loss of one I from adsorbed SiI3N(C(CH3)(NCH(CH3)2))(CH(CH3)2) to adsorbed SiI2N(C(CH3)(NCH(CH3)2))(CH(CH3)2) plus adsorbed I on Ni/Si-terminated NiSi(010) in the b < a < c setting; rev-vdW-DF2 (remark: the surface itself rearranges); TS Si···I distance (bond cleavage): 2.71 Å; absolute value of the transition-state imaginary frequency, frozen slab: 49 1/cm; net charge on the adsorbate at the saddle point (Bader partitioning): -0.50 e; ZPE difference between transition state and initial state: -0.03 eV
the reaction SiClI3* → SiClI2* + I* on Si-terminated Mo5Si3(110); rev-vdW-DF2; TS Si···I distance (bond cleavage): 4.90 Å; absolute value of the transition-state imaginary frequency, frozen slab: 37 1/cm; net charge on the adsorbate at the saddle point (Bader partitioning): -0.69 e; ZPE difference between transition state and initial state: -0.01 eV
the reaction SiFI2* → SiFI* + I* on Si-terminated ZrSi2(021) (axes c < a < b); rev-vdW-DF2; TS Si···I distance (bond cleavage): 3.04 Å; absolute value of the transition-state imaginary frequency, frozen slab: 34 1/cm; net charge on the adsorbate at the saddle point (Bader partitioning): -0.53 e; ZPE difference between transition state and initial state: -0.02 eV
surface reaction SiHI2_ads → SiHI_ads + I_ads on Ti5Si3(0001), Si/Ti termination; rev-vdW-DF2 (remark: the program warned about an electronic state; further bonds break past the saddle); TS Si···I distance (bond cleavage): 3.03 Å; absolute value of the transition-state imaginary frequency, frozen slab: 13 1/cm; net charge on the adsorbate at the saddle point (Bader partitioning): -0.87 e; ZPE difference between transition state and initial state: -0.03 eV